Computed values

Task: estimate the LDA result for GaTeS in P2_1/c, monoclinic (remark: doubtful: it includes the strain energy of another functional's geometry).
Answer: formation energy -0.48 eV/atom

Q: What does r2SCAN+rVV10 give for TiAgPtAl in I-4m2, tetragonal?
A: The formation energy is -0.62 eV/atom.

Task: estimate the PBEsol result for Y4N2STe2 in C2/m, monoclinic.
Answer: formation energy -1.77 eV/atom

Task: estimate the r2SCAN result for Sr5PbS6 in P-31m, trigonal.
Answer: formation energy -2.07 eV/atom

Task: estimate the BEEF-vdW result for TiTaCo4Pt2 in Pmm2, orthorhombic.
Answer: formation energy -0.40 eV/atom

Q: What does PBEsol give for Ni2Ge (dinickel germanide) in P-62m, hexagonal?
A: The formation energy is -0.35 eV/atom.
As measured, Ni2Ge (Pnma) has a formation enthalpy of -111 kJ/mol, or -0.383 eV/atom.

Task: estimate the SevenNet-0+D3(BJ) (machine-learned potential) result for Y4HfGe3O14 in R-3m.
Answer: formation energy -2.96 eV/atom

Q: What does HSE06 give for Fe9Se10 in P-1, triclinic (remark: doubtful: it includes the strain energy of another functional's geometry)?
A: The formation energy is -0.34 eV/atom.

Task: estimate the r2SCAN result for Y2InGa2P5 in I4mm, tetragonal.
Answer: formation energy -0.68 eV/atom

Q: What does mBEEF give for CsNa2SbSe4 in I-42m, tetragonal?
A: The formation energy is -0.93 eV/atom.

Q: What does r2SCAN give for Sc2Ir3In2 in R3m, rhombohedral?
A: The formation energy is -0.71 eV/atom.

Q: What does AM05 give for Zr3Ta5Si8 in Pm, monoclinic (remark: doubtful: it includes the strain energy of another functional's geometry)?
A: The formation energy is -0.70 eV/atom.